[PBE] BaBeAs2 in Imm2: net spin moment = 0.0 Bohr magnetons per atom
[PBE] strontium diazenide in I4/mmm: net spin moment = 0.0 Bohr magnetons per atom
[r2SCAN] Zr₅Ir₈Pt₂Cu₅ in P4/m: net spin moment = 0.0 Bohr magnetons per atom
[HSE06] yttrium metaborate in C2: net spin moment = 0.0 Bohr magnetons per atom
[r2SCAN] Y₆OsCd₂ in Immm: net spin moment = 0.1 Bohr magnetons per atom
[PBE] Sm3B4N in R-3m (remark: 4f moments left out): net spin moment = 0.0 Bohr magnetons per atom
[r2SCAN] KLa₂NbO₆ in P-31m: net spin moment = 0.0 Bohr magnetons per atom
[PBE] Tl2HfSe3 in P21/m: net spin moment = 0.0 Bohr magnetons per atom